Calculated properties

Compound; Symmetry; System; Method; Result
Bi2 Ir1 (100) surface; P21/c, monoclinic; terminated by Bi over Ir; r2SCAN+rVV10; surface energy 1.06 J/m^2
barium molybdate (010) surface; C2/m, monoclinic; terminated by a half-occupied layer of O over Ba, Mo (out of MoO2), 2 O (out of MoO2), a half-occupied layer of O and Ba2Mo2O4; r2SCAN; shift of the outer O atoms toward the vacuum, relative to the slab midplane -0.05 angstrom